Relaxed structures from a DFT study of a regular Hf-O bond near the interface of HfO2 on Ge(001)

They can include metastable forms and reference structures, such as a clean host or a free molecule. Learned potentials proposed many of the starting structures, and made any amorphous part.

A reaction's end (Ge88H6Hf37O87), relaxed in r2SCAN:
218
Lattice="11.3521 0 0 0 11.3521 0 -0.0988 -0.4446 27.7928" pbc="T T T"
Ge 11.075 8.831 0.411
Ge 0.404 2.49 0.474
Ge 8.189 5.531 0.523
Ge 5.89 7.967 0.501
Ge 2.71 0.069 0.591
Ge 8.745 0.024 0.661
Ge 5.141 3.252 0.665
Ge 3.338 5.024 0.692
Ge 9.841 7.056 1.655
Ge 7.087 9.823 1.709
Ge 4.224 1.399 1.943
Ge 1.311 9.928 1.931
Ge 10.104 1.437 2.038
Ge 1.486 4.114 1.965
Ge 6.956 4.123 2.039
Ge 4.231 6.924 1.954
Ge 11.298 5.637 3.146
Ge 2.776 8.442 3.244
Ge 8.495 8.441 3.228
Ge 5.674 11.242 3.202
Ge 8.512 2.775 3.343
Ge 2.794 2.692 3.458
Ge 5.658 5.622 3.464
Ge 0.013 11.285 3.478
Ge 1.36 7.005 4.648
Ge 7.085 1.291 4.679
Ge 9.912 4.26 4.698
Ge 9.874 9.83 4.742
Ge 4.228 9.866 4.669
Ge 4.22 4.162 4.799
Ge 7.095 7.083 4.76
Ge 1.407 1.333 4.894
Ge 8.471 -0.079 6.136
Ge 5.676 2.723 6.128
Ge 2.77 5.612 6.116
Ge 11.317 8.406 6.112
Ge 5.634 8.476 6.138
Ge 11.297 2.817 6.166
Ge 8.502 5.653 6.157
Ge 2.853 11.243 6.201
Ge 7.068 4.186 7.532
Ge 4.182 7.039 7.527
Ge 4.269 1.343 7.591
Ge 9.872 1.363 7.556
Ge 1.377 4.227 7.57
Ge 9.917 7.04 7.595
Ge 1.379 9.813 7.55
Ge 7.055 9.895 7.559
Ge 11.307 -0.091 8.933
Ge 2.806 2.787 8.947
Ge 5.599 5.601 8.918
Ge 5.662 -0.078 9.011
Ge 8.483 2.804 8.98
Ge -0.023 5.623 9.008
Ge 2.769 8.413 8.995
Ge 8.501 8.513 8.964
Ge 1.381 1.331 10.311
Ge 7.022 7.078 10.26
Ge 7.087 1.366 10.389
Ge 4.17 4.227 10.396
Ge 9.94 4.187 10.413
Ge 4.193 9.848 10.372
Ge 1.342 7.041 10.474
Ge 9.924 9.894 10.455
Ge 8.502 5.763 11.644
Ge 2.769 -0.065 11.746
Ge 5.596 2.758 11.735
Ge 5.591 8.396 11.746
Ge 8.551 0.032 11.85
Ge 0.005 2.678 11.798
Ge 2.704 5.577 11.884
Ge -0.017 8.496 11.95
Ge 7.126 4.225 12.909
Ge 7.014 9.932 13.046
Ge 4.128 1.39 13.159
Ge 4.137 7.016 13.238
Ge 1.28 4.13 13.311
Ge 9.856 7.044 13.306
Ge 1.42 9.984 13.344
Ge 9.984 1.362 13.398
Ge 8.901 3.383 14.279
Ge 5.841 5.683 14.292
Ge 5.483 -0.151 14.425
Ge 10.702 5.086 14.45
Ge 8.166 8.399 14.521
Ge 3.131 8.784 14.63
Ge 2.596 2.538 14.706
O 6.758 7.236 14.684
Ge 0.215 0.119 14.959
O 4.362 10.025 15.23
H 6.301 0.502 15.553
O 1.516 1.294 15.552
O 8.263 3.141 15.932
H 11.091 5.27 15.908
O 5.846 5.212 15.996
O 3.534 2.839 16.128
O 2.593 8.445 16.24
O 7.982 8.823 16.239
H 9.466 2.645 16.357
O 3.003 5.606 16.363
O 10.934 10.673 16.353
O 10.404 2.232 16.633
O 8.47 5.946 16.671
H 11.012 2.968 16.791
Hf 6.594 7.127 16.838
O 0.035 7.857 17.025
O 4.967 8.059 17.197
O 4.362 0.539 17.376
Hf 1.84 6.876 17.428
O 8.14 0.465 17.501
Hf 7.396 4.205 17.465
O 5.719 3.019 17.554
Hf 3.949 4.364 17.568
Hf 4.054 9.809 17.571
O 2.117 10.621 17.579
Hf 2.458 1.273 17.791
O 0.273 5.56 17.852
Hf 6.268 1.108 17.984
O 2.17 3.302 18.133
Hf 0.281 9.663 18.085
Hf 9.859 6.672 18.151
Hf 8.201 9.795 18.174
O 6.134 10.281 18.222
O 5.856 5.602 18.351
O 7.593 7.712 18.518
Hf 9.805 1.477 18.578
O 0.562 1.122 18.692
O 8.072 2.696 18.834
O 9.872 8.563 18.812
O 2.799 5.649 18.918
O 1.856 8.285 18.923
O 9.893 10.836 18.914
O 8.333 5.24 18.957
O 10.508 3.439 19.058
Hf 0.917 4.306 19.349
O 3.969 9.855 19.586
O 2.941 1.109 19.812
O 5.815 0.976 19.883
O 4.265 3.743 19.901
Hf 6.803 6.44 19.926
O 10.315 6.073 20.14
O 0.623 10.179 20.115
O 7.775 10.156 20.154
Hf 9.116 4.05 20.462
O 5.983 8.154 20.523
Hf 5.764 10.23 20.578
Hf 1.035 0.849 20.737
O 10.141 1.356 20.696
Hf 2.434 9.078 20.773
Hf 4.479 2.074 20.937
O 1.297 2.882 20.855
Hf 3.438 5.411 20.882
Hf 9.603 10.363 21.013
O 1.299 5.454 21.061
O 7.907 5.483 21.334
O 3.386 7.342 21.34
O 5.411 5.764 21.473
O 10.491 4.009 21.939
O 9.559 8.531 21.92
O 8.099 3.022 22.004
Hf 10.998 6.698 21.95
O 2.047 10.814 22.031
O 4.208 9.541 22.054
O 5.458 0.315 22.235
O 0.923 8.274 22.16
O 10.921 -0.202 22.431
O 8.388 0.137 22.379
Hf 5.192 7.753 22.415
O 3.249 1.744 22.506
O 5.379 3.16 22.553
O 3.083 4.406 22.591
Hf 1.05 3.888 22.652
Hf 6.833 4.505 22.746
O 6.783 9.198 22.743
Hf 9.679 1.823 22.759
Hf 3.677 -0.133 23.317
O 0.372 2.029 23.377
O 9.559 6.411 23.385
O 6.782 6.679 23.396
O 0.677 5.724 23.549
Hf 0.634 9.819 23.487
Hf 8.406 8.171 23.672
Hf 6.828 -0.217 23.754
Hf 3.885 3.204 24.027
O 4.607 7.465 24.336
O 2.473 9.858 24.329
O 9.541 3.382 24.419
O 10.356 9.017 24.473
O 9.326 0.955 24.634
O 5.035 10.411 24.637
O 1.876 3.67 24.69
O 7.374 4.534 24.716
O 6.747 1.598 24.756
O 3.125 1.382 24.945
O 4.846 4.709 24.93
O 8.001 9.864 24.908
Hf 9.376 5.36 25.09
O 0.324 -0.175 25.162
Hf 1.147 1.697 25.241
Hf 6.078 6.28 25.31
Hf 1.46 5.723 25.463
O 8.143 6.977 25.491
Hf 3.7 8.856 25.576
Hf 9.746 10.605 25.602
Hf 8.279 2.405 25.651
O 2.197 7.521 25.72
O 11.007 5.723 26.179
O 11.17 2.451 26.637
O 5.26 7.815 26.655
O 2.564 4.933 26.95
H 0.286 8.043 26.88
O 8.51 0.585 26.991
H 5.513 2.411 27.046
O 8.628 4.107 26.952
O 3.404 9.949 27.25
O 1.578 0.9 27.58
O 6.699 6.052 27.621
O 9.856 9.772 27.598

A reaction's end (Ge88H6Hf37O87), relaxed in r2SCAN:
218
Lattice="11.3521 0 0 0 11.3521 0 -0.0988 -0.4446 27.7928" pbc="T T T"
Ge 11.085 8.796 0.434
Ge 0.357 2.466 0.468
Ge 8.175 5.527 0.521
Ge 5.88 7.957 0.505
Ge 2.677 0.078 0.596
Ge 5.122 3.238 0.645
Ge 3.313 5.01 0.651
Ge 8.768 11.325 0.672
Ge 9.83 7.034 1.669
Ge 7.082 9.8 1.713
Ge 4.212 1.389 1.936
Ge 1.462 4.101 1.935
Ge 4.213 6.898 1.94
Ge 1.31 9.913 1.946
Ge 6.941 4.102 2.027
Ge 10.093 1.407 2.058
Ge 11.288 5.61 3.15
Ge 8.484 8.417 3.236
Ge 5.663 11.225 3.197
Ge 8.494 2.751 3.346
Ge 2.774 8.417 3.25
Ge 2.772 2.679 3.439
Ge 5.642 5.596 3.458
Ge 0.009 11.259 3.497
Ge 7.073 1.259 4.686
Ge 9.906 4.23 4.703
Ge 1.355 6.974 4.652
Ge 4.231 9.839 4.673
Ge 9.867 9.798 4.749
Ge 4.201 4.133 4.791
Ge 7.086 7.052 4.762
Ge 1.409 1.316 4.897
Ge 5.656 2.692 6.124
Ge 2.764 5.578 6.122
Ge 5.636 8.448 6.149
Ge 11.31 8.371 6.117
Ge 8.462 11.232 6.143
Ge 11.295 2.787 6.177
Ge 8.496 5.621 6.162
Ge 2.856 11.219 6.202
Ge 7.055 4.147 7.523
Ge 4.19 6.995 7.528
Ge 1.383 9.778 7.541
Ge 4.275 1.303 7.607
Ge 9.871 1.318 7.556
Ge 1.38 4.19 7.589
Ge 9.919 7.003 7.609
Ge 7.067 9.848 7.586
Ge 11.311 -0.139 8.933
Ge 5.607 5.562 8.928
Ge 5.684 -0.109 9.033
Ge 2.818 2.751 8.967
Ge 8.464 2.755 8.96
Ge -0.027 5.583 9.027
Ge 2.772 8.372 8.98
Ge 8.504 8.453 9.005
Ge 1.369 1.293 10.311
Ge 7.038 6.999 10.311
Ge 7.077 1.367 10.425
Ge 4.196 4.188 10.417
Ge 9.877 4.16 10.39
Ge 4.206 9.792 10.355
Ge 1.349 7.019 10.476
Ge 9.936 9.858 10.48
Ge 2.788 -0.121 11.713
Ge 11.276 2.637 11.737
Ge 8.42 5.602 11.74
Ge 5.684 2.825 11.815
Ge 5.593 8.335 11.752
Ge 8.559 0.009 11.868
Ge 2.728 5.556 11.869
Ge -0.016 8.435 11.98
Ge 7.053 9.855 13.034
Ge 4.204 1.305 13.083
Ge 7.424 3.898 13.194
Ge 1.241 4.071 13.174
Ge 4.254 6.865 13.273
Ge 9.864 6.914 13.296
Ge 1.554 9.853 13.325
Ge 10.095 1.248 13.421
Ge 6.001 5.511 14.319
Ge 5.534 -0.212 14.4
Ge 2.607 2.5 14.469
Ge 10.831 5.058 14.545
Ge 8.214 8.322 14.504
Ge 3.24 8.65 14.639
O 6.796 7.173 14.688
Ge 0.407 0.031 14.908
Ge 9.431 3.039 14.963
O 4.406 9.976 15.224
H 6.325 0.474 15.528
O 3.648 3.544 15.477
O 1.603 1.383 15.571
H 3.205 4.49 15.574
H 0.097 5.472 15.866
O 8.035 3.075 16.008
O 5.851 5.258 16.094
O 2.602 8.454 16.247
O 8.007 8.819 16.219
H 0.045 2.259 16.34
O 11.038 10.718 16.336
O 3.002 5.662 16.38
O 10.442 2.336 16.505
O 8.485 5.939 16.698
Hf 6.627 7.161 16.832
O 0.009 7.874 17.043
O 4.978 8.056 17.206
O 4.332 0.615 17.292
O 8.121 0.511 17.453
Hf 7.394 4.226 17.476
Hf 1.808 6.917 17.463
Hf 4.088 9.823 17.506
O 5.65 3.053 17.579
O 2.126 10.597 17.606
Hf 4.101 4.492 17.667
Hf 6.247 1.135 17.939
O 2.395 3.267 17.928
Hf 2.449 1.194 17.975
O 0.284 5.61 17.988
Hf 0.258 9.687 18.076
Hf 8.204 9.857 18.131
O 6.124 10.33 18.122
Hf 9.84 6.714 18.207
Hf 9.794 1.595 18.434
O 5.818 5.647 18.432
O 7.616 7.747 18.521
O 0.554 1.299 18.707
O 9.865 8.649 18.828
O 9.899 10.941 18.845
O 8.061 2.724 18.881
O 2.838 5.67 18.904
O 8.306 5.272 18.975
O 1.807 8.297 18.955
O 10.5 3.508 19.075
Hf 1.021 4.148 19.214
O 3.987 9.863 19.536
O 5.771 0.992 19.84
O 2.937 1.075 19.91
O 4.237 3.781 19.925
Hf 6.812 6.493 19.956
O 7.747 10.228 20.101
O 0.65 10.29 20.073
O 10.18 6.208 20.192
Hf 9.081 4.073 20.464
O 5.978 8.206 20.523
Hf 5.743 10.277 20.574
O 10.13 1.372 20.696
Hf 2.432 9.152 20.75
O 1.327 2.892 20.829
Hf 0.934 0.876 20.872
O 1.236 5.411 20.941
Hf 3.392 5.47 20.891
Hf 4.488 2.101 20.969
Hf 9.566 10.434 20.971
O 3.351 7.398 21.34
O 7.871 5.495 21.355
O 5.375 5.816 21.488
O 10.443 3.987 21.948
Hf 10.971 6.767 21.927
O 9.528 8.601 21.906
O 8.046 3.048 22.008
O 4.195 9.607 22.025
O 0.91 8.327 22.096
O 2.02 10.851 22.069
O 5.443 0.376 22.228
O 10.911 -0.22 22.4
O 8.368 0.185 22.372
Hf 5.168 7.806 22.41
O 3.237 1.784 22.521
O 5.342 3.182 22.581
Hf 1.004 3.929 22.596
O 3.042 4.46 22.588
Hf 9.627 1.871 22.748
O 6.757 9.264 22.723
Hf 6.787 4.543 22.76
Hf 3.662 -0.093 23.334
O 0.385 2.005 23.259
O 9.548 6.453 23.368
O 6.77 6.758 23.375
O 0.691 5.783 23.488
Hf 0.635 9.818 23.476
Hf 8.389 8.214 23.645
Hf 6.813 -0.181 23.755
Hf 3.821 3.258 24.025
O 4.596 7.512 24.327
O 2.489 9.839 24.299
O 9.541 3.405 24.421
O 10.366 9.006 24.463
O 9.458 0.96 24.636
O 1.786 3.688 24.647
O 5.031 10.477 24.641
O 7.359 4.634 24.694
O 6.881 1.608 24.79
O 3.055 1.416 24.946
O 4.831 4.758 24.881
O 8.02 9.91 24.878
O 0.362 -0.2 25.145
Hf 9.336 5.401 25.071
Hf 1.073 1.709 25.188
Hf 6.078 6.328 25.296
Hf 1.437 5.739 25.426
O 8.132 7.039 25.479
Hf 3.674 8.863 25.592
Hf 9.778 10.581 25.603
Hf 8.421 2.35 25.724
O 2.185 7.529 25.727
O 10.992 5.73 26.139
O 11.069 2.385 26.625
O 5.246 7.831 26.661
O 8.627 4.123 26.938
O 2.55 4.906 26.894
H 0.307 8.001 26.912
O 8.561 0.543 26.998
H 5.496 2.391 27.029
O 3.369 9.973 27.238
O 1.536 0.897 27.576
O 6.697 6.057 27.603
O 9.875 9.733 27.596

A reaction's end (Ge88H6Hf37O87), relaxed in r2SCAN:
218
Lattice="11.3521 0 0 0 11.3521 0 -0.0988 -0.4446 27.7928" pbc="T T T"
Ge 11.075 8.822 0.413
Ge 0.414 2.462 0.469
Ge 8.184 5.525 0.529
Ge 5.883 7.956 0.496
Ge 2.71 0.052 0.605
Ge 3.345 5.007 0.647
Ge 8.752 0.014 0.665
Ge 5.154 3.229 0.66
Ge 9.846 7.04 1.661
Ge 7.097 9.801 1.708
Ge 4.239 1.375 1.944
Ge 1.501 4.097 1.942
Ge 4.232 6.893 1.947
Ge 1.32 9.9 1.942
Ge 10.117 1.417 2.044
Ge 6.967 4.099 2.045
Ge 11.313 5.609 3.144
Ge 8.503 8.418 3.235
Ge 5.688 11.213 3.207
Ge 2.785 8.406 3.252
Ge 2.808 2.676 3.449
Ge 8.526 2.748 3.355
Ge 5.664 5.594 3.466
Ge 0.025 11.261 3.487
Ge 7.106 1.248 4.691
Ge 9.94 4.228 4.709
Ge 1.377 6.964 4.661
Ge 4.248 9.826 4.676
Ge 9.891 9.797 4.75
Ge 4.238 4.125 4.806
Ge 7.111 7.048 4.766
Ge 1.434 1.308 4.895
Ge 5.695 2.677 6.134
Ge 2.793 5.567 6.131
Ge -0.018 8.368 6.12
Ge 11.329 2.781 6.184
Ge 8.524 5.617 6.165
Ge 5.655 8.435 6.155
Ge 2.88 11.21 6.203
Ge 8.493 11.228 6.157
Ge 7.102 4.128 7.532
Ge 4.216 6.979 7.546
Ge 1.409 9.772 7.55
Ge 4.302 1.291 7.61
Ge 9.907 1.316 7.57
Ge 1.417 4.179 7.603
Ge 9.941 7.002 7.611
Ge 7.081 9.841 7.587
Ge -0.005 -0.139 8.948
Ge 5.64 5.524 8.931
Ge 5.702 -0.122 9.043
Ge 2.854 2.729 8.984
Ge 8.515 2.754 8.992
Ge 0.003 5.583 9.024
Ge 2.796 8.364 8.991
Ge 8.519 8.451 9.003
Ge 1.418 1.275 10.345
Ge 7.062 6.972 10.297
Ge 7.132 1.328 10.428
Ge 4.25 4.142 10.443
Ge 9.967 4.141 10.424
Ge 4.226 9.779 10.373
Ge 1.374 7.004 10.483
Ge 9.951 9.858 10.468
Ge 8.535 5.66 11.72
Ge 5.612 8.3 11.738
Ge 2.82 -0.138 11.761
Ge 0.029 2.645 11.808
Ge 5.687 2.695 11.844
Ge 8.603 -0.004 11.892
Ge 2.749 5.513 11.857
Ge -0.016 8.446 11.958
Ge 7.071 9.817 12.994
Ge 7.28 4.097 13.088
Ge 4.226 1.235 13.203
Ge 4.174 6.9 13.243
Ge 1.356 4.071 13.287
Ge 9.908 6.967 13.345
Ge 1.447 9.906 13.333
Ge 10.063 1.346 13.455
Ge 5.901 5.609 14.329
Ge 10.874 5.079 14.529
Ge 8.206 8.333 14.532
Ge 5.538 10.966 14.457
Ge 2.732 2.531 14.65
Ge 9.121 3.347 14.551
Ge 3.072 8.617 14.602
O 6.77 7.199 14.706
Ge 0.343 0.132 14.949
O 4.267 9.87 15.144
O 6.18 1.954 15.474
O 1.599 1.38 15.6
H 7.016 2.448 15.619
H 5.387 2.563 15.574
H 6.348 11.04 15.742
O 3.878 3.164 15.793
H 11.282 5.341 15.967
O 5.855 5.204 16.061
O 8.494 3.102 16.206
O 2.485 8.45 16.233
O 7.996 8.832 16.237
O 2.955 5.709 16.34
O 10.923 10.833 16.359
O 8.448 5.974 16.717
Hf 6.577 7.151 16.857
O 11.264 7.912 17.048
O 4.207 0.543 17.212
O 4.908 8.047 17.151
Hf 1.757 6.902 17.446
O 8.033 0.568 17.531
Hf 3.997 4.478 17.496
Hf 3.968 9.784 17.47
Hf 7.444 4.239 17.564
O 2.019 10.583 17.581
O 5.724 3.111 17.734
Hf 6.089 1.105 17.784
Hf 2.32 1.212 17.872
O 2.281 3.283 17.922
O 0.216 5.633 17.96
Hf 0.178 9.707 18.074
O 6.046 10.289 18.14
Hf 9.8 6.755 18.222
Hf 8.121 9.869 18.156
O 5.817 5.684 18.388
O 7.557 7.778 18.528
O 0.444 1.263 18.642
Hf 9.688 1.589 18.616
O 2.773 5.658 18.866
O 1.745 8.292 18.944
O 9.81 8.653 18.927
O 9.821 10.921 18.854
O 8.075 2.818 19.039
O 10.473 3.511 18.991
O 8.296 5.338 19.008
Hf 0.984 4.196 19.212
O 3.896 9.842 19.496
O 5.662 0.98 19.735
O 2.842 1.073 19.83
O 4.157 3.775 19.907
Hf 6.758 6.5 19.96
O 7.691 10.23 20.125
O 0.568 10.274 20.075
O 10.186 6.173 20.21
Hf 9.086 4.126 20.491
O 5.936 8.215 20.522
Hf 5.665 10.288 20.492
O 10.068 1.389 20.669
Hf 2.381 9.118 20.738
Hf 0.926 0.861 20.827
O 1.247 2.884 20.796
Hf 4.435 2.096 20.887
Hf 3.374 5.462 20.851
O 1.233 5.419 20.956
Hf 9.541 10.35 20.966
O 3.319 7.393 21.332
O 7.821 5.489 21.366
O 5.344 5.822 21.476
O 9.495 8.559 21.924
O 10.452 4.01 21.957
Hf 10.966 6.738 21.95
O 4.167 9.596 21.991
O 1.989 10.839 22.038
O 8.067 3.063 22.058
O 0.87 8.326 22.113
O 5.433 0.344 22.178
O 10.874 -0.204 22.373
O 8.358 0.153 22.369
Hf 5.146 7.799 22.41
O 3.205 1.763 22.465
O 5.334 3.151 22.502
O 3.041 4.437 22.549
Hf 1.014 3.914 22.59
Hf 9.617 1.856 22.757
Hf 6.758 4.517 22.776
O 6.747 9.199 22.778
Hf 3.647 -0.112 23.289
O 0.368 2.007 23.268
O 9.544 6.432 23.393
O 6.748 6.702 23.398
O 0.696 5.763 23.501
Hf 0.6 9.839 23.474
Hf 6.798 -0.207 23.716
Hf 8.372 8.191 23.682
Hf 3.837 3.219 23.964
O 4.575 7.489 24.329
O 2.455 9.85 24.294
O 9.559 3.392 24.438
O 10.334 9.029 24.467
O 9.349 0.977 24.634
O 1.821 3.68 24.632
O 4.998 10.442 24.606
O 6.768 1.604 24.736
O 7.377 4.544 24.731
O 4.871 4.724 24.789
O 3.077 1.4 24.905
O 7.985 9.903 24.902
O 0.311 -0.164 25.127
Hf 9.355 5.372 25.088
Hf 1.101 1.718 25.178
Hf 6.066 6.3 25.3
Hf 1.455 5.731 25.428
O 8.116 6.997 25.493
Hf 3.671 8.87 25.568
Hf 9.731 10.616 25.6
Hf 8.285 2.407 25.661
O 2.175 7.531 25.721
O 11.011 5.72 26.152
O 11.179 2.435 26.632
O 5.238 7.81 26.652
O 2.616 4.915 26.879
H 0.284 8.031 26.883
O 8.515 0.587 26.996
H 5.537 2.389 27.043
O 8.635 4.109 26.958
O 3.403 9.951 27.245
O 1.57 0.862 27.586
O 6.691 6.04 27.616
O 9.861 9.767 27.592

A reaction's end (Ge88H6Hf37O87), relaxed in r2SCAN:
218
Lattice="11.3521 0 0 0 11.3521 0 -0.0988 -0.4446 27.7928" pbc="T T T"
Ge 0.3 2.412 0.477
Ge 8.126 5.486 0.545
Ge 5.848 7.919 0.512
Ge 11.105 8.702 0.479
Ge 2.605 0.028 0.624
Ge 5.079 3.196 0.628
Ge 3.258 4.946 0.618
Ge 8.804 11.207 0.707
Ge 9.799 6.983 1.689
Ge 7.058 9.754 1.717
Ge 4.168 1.354 1.922
Ge 1.419 4.063 1.928
Ge 4.15 6.862 1.902
Ge 6.887 4.055 2.029
Ge 1.275 9.87 1.995
Ge 10.053 1.368 2.078
Ge 11.261 5.575 3.156
Ge 8.457 8.387 3.242
Ge 5.636 11.206 3.182
Ge 2.753 8.384 3.261
Ge 2.741 2.654 3.43
Ge 8.453 2.72 3.35
Ge 5.591 5.577 3.432
Ge 11.33 11.242 3.52
Ge 7.03 1.241 4.685
Ge 9.876 4.208 4.699
Ge 1.323 6.954 4.654
Ge 7.043 7.031 4.743
Ge 4.208 9.827 4.663
Ge 4.165 4.12 4.779
Ge 9.829 9.784 4.753
Ge 1.376 1.311 4.894
Ge 5.631 2.697 6.116
Ge 2.739 5.57 6.115
Ge 8.467 5.619 6.139
Ge 5.616 8.445 6.134
Ge 11.286 8.37 6.112
Ge 8.432 11.232 6.139
Ge 11.276 2.79 6.176
Ge 2.828 11.222 6.18
Ge 9.839 1.335 7.539
Ge 7.037 4.163 7.51
Ge 4.162 7.005 7.506
Ge 1.355 9.797 7.523
Ge 4.223 1.327 7.578
Ge 1.355 4.206 7.59
Ge 9.883 7.009 7.589
Ge 7.036 9.852 7.573
Ge 11.285 -0.106 8.907
Ge 8.464 2.797 8.95
Ge 5.593 5.589 8.905
Ge 2.754 8.397 8.947
Ge 5.627 -0.088 8.975
Ge 2.8 2.782 8.972
Ge 11.303 5.617 9.014
Ge 8.483 8.468 8.989
Ge 1.337 1.328 10.292
Ge 7.024 1.39 10.327
Ge 7.015 7.02 10.303
Ge 4.191 9.808 10.32
Ge 9.917 4.167 10.403
Ge 4.186 4.251 10.412
Ge 1.331 7.07 10.445
Ge 9.911 9.89 10.441
Ge 2.765 -0.099 11.648
Ge 8.471 0.047 11.743
Ge 8.485 5.688 11.708
Ge 5.577 8.384 11.745
Ge -0.02 2.691 11.794
Ge 5.634 2.798 11.761
Ge 2.709 5.637 11.853
Ge -0.009 8.513 11.952
Ge 4.099 1.368 13.027
Ge 7.024 9.931 13.004
Ge 7.209 4.142 13.099
Ge 1.342 4.158 13.242
Ge 9.879 1.324 13.288
Ge 9.889 7.018 13.296
Ge 4.125 7.056 13.276
Ge 1.471 10.016 13.317
Ge 5.496 -0.124 14.34
Ge 5.857 5.717 14.295
Ge 10.81 5.088 14.449
Ge 9.081 3.311 14.497
Ge 8.221 8.428 14.484
Ge 2.566 2.49 14.59
Ge 0.165 0.214 14.745
O 6.799 7.283 14.696
Ge 3.169 8.87 14.689
O 0.8 1.895 14.859
O 4.427 10.089 15.281
O 4.003 3.518 15.429
H 6.253 0.624 15.463
H 4.738 2.9 15.576
O 2.846 1.212 15.907
H 11.219 5.352 15.885
O 5.931 5.313 16.041
H 3.779 0.988 16.072
O 8.665 3.08 16.208
O 8.09 8.882 16.228
O 3.096 5.822 16.311
O 2.618 8.568 16.309
O 11.147 10.858 16.293
O 8.537 5.992 16.666
Hf 6.709 7.192 16.833
O 0.032 7.942 17.044
O 5.094 8.149 17.234
O 5.806 3.06 17.409
Hf 7.541 4.23 17.405
Hf 4.142 4.6 17.424
Hf 1.891 6.959 17.449
O 8.179 0.562 17.541
O 4.502 0.63 17.618
Hf 4.205 9.874 17.684
O 2.238 10.647 17.741
O 2.476 3.312 17.869
O 0.358 5.645 17.908
Hf 0.39 9.764 17.968
Hf 2.493 1.255 18.107
Hf 8.242 9.892 18.14
Hf 6.382 1.241 18.185
Hf 9.92 6.735 18.182
O 6.272 10.366 18.3
O 5.868 5.68 18.37
O 7.741 7.772 18.524
Hf 9.799 1.581 18.618
O 0.567 1.36 18.695
O 10.027 10.891 18.706
O 2.927 5.65 18.836
O 8.026 2.733 18.929
O 10.505 3.541 18.918
O 8.342 5.274 18.937
O 1.945 8.334 18.937
O 10.047 8.61 19.028
Hf 1.068 4.17 19.127
O 4.131 9.887 19.683
Hf 6.845 6.505 19.929
O 4.294 3.686 20.024
O 0.681 10.312 20.045
O 5.914 0.989 20.082
O 2.926 1.056 20.059
O 10.26 6.136 20.099
O 8.005 10.215 20.196
Hf 9.17 4.145 20.441
O 6.061 8.213 20.564
O 10.065 1.514 20.669
Hf 9.928 9.873 20.722
O 1.255 2.897 20.765
Hf 3.448 5.405 20.838
Hf 2.494 9.141 20.76
Hf 5.954 10.279 20.785
O 1.342 5.371 20.859
Hf 0.908 0.901 20.969
Hf 4.5 2.051 21.11
O 7.926 5.548 21.321
O 3.372 7.366 21.3
O 5.415 5.795 21.45
O 10.511 4.361 21.935
Hf 10.906 6.605 21.948
O 9.433 8.305 21.87
O 8.111 3.131 21.972
O 0.784 8.309 21.96
O 4.165 9.572 22.112
O 1.941 10.833 22.135
O 10.742 10.956 22.273
O 5.341 0.353 22.419
Hf 5.133 7.782 22.411
Hf 1.026 3.928 22.529
O 8.059 0.368 22.588
O 3.163 1.782 22.597
O 3.063 4.451 22.598
Hf 9.431 1.71 22.717
O 5.35 3.163 22.723
Hf 6.805 4.555 22.711
O 6.714 9.301 22.744
O 0.314 1.918 23.056
Hf 3.569 -0.137 23.43
O 6.734 6.754 23.367
Hf 0.596 9.72 23.434
O 0.801 5.823 23.456
O 9.531 6.379 23.463
Hf 8.346 8.141 23.68
Hf 6.708 -0.196 23.967
Hf 3.747 3.256 24.088
O 4.556 7.468 24.326
O 2.439 9.643 24.256
O 9.483 3.346 24.422
O 10.325 8.918 24.419
O 1.652 3.618 24.577
O 7.257 4.65 24.649
O 9.612 0.899 24.685
O 4.902 10.444 24.783
O 8.011 9.856 24.923
O 2.869 1.352 24.976
O 4.69 4.742 25.027
O 0.384 -0.323 25.096
O 6.954 1.524 25.053
Hf 0.883 1.657 25.064
Hf 9.241 5.331 25.122
Hf 6.004 6.283 25.299
Hf 1.391 5.672 25.422
O 8.066 7.01 25.503
Hf 3.615 8.788 25.638
Hf 9.799 10.473 25.618
Hf 8.58 2.239 25.848
O 2.177 7.412 25.853
O 10.941 5.664 26.115
O 10.959 2.294 26.627
O 5.225 7.805 26.668
O 2.433 4.69 26.861
O 8.643 0.414 27.03
H 5.46 2.35 27.019
O 8.574 4.077 26.95
H 0.372 7.892 26.985
O 3.264 9.911 27.257
O 1.418 0.797 27.616
O 6.658 6.014 27.617
O 9.9 9.619 27.614
